Calculated properties

According to LAK on r2SCAN geometries, an O atom (bonded to 1 In and 2 Ga at 1.81 to 2.18 Å) in amorphous InGaZnO4 (defect-free, quenched sample 3) (remark: such values missed their lab check; a learned potential made the glass) has a quadrupole coupling C_Q of ¹⁷O of 5.10 MHz.